DFT results

Task: estimate the PBEsol result for NaLiTe (P-62m).
Answer: ΔH_f -0.97 eV atom⁻¹